Simulation summary

## SrRh2P2 in No. 154
DFT-r2SCAN results
formation energy: -1.10 eV per atom